{"formula": "bare Ru(0001)", "case": "band of the rock of CH3 bonded to N (mixed with the antisymmetric N-C stretch of CH3 bonded to N; the 3rd highest in wavenumber of 3 such; 2 modes per cell) at the reacting site before the step NMe2* → MeN=CH2* + H* (earlier: NMe2 is adsorbed alone), 1.0 nm² cell", "xc": "r2SCAN+rVV10", "remark": "such values missed their lab check in r2SCAN+rVV10", "harmonic wavenumber of the band's lowest mode [cm-1]": 1039, "harmonic wavenumber of the band's highest mode [cm-1]": 1063}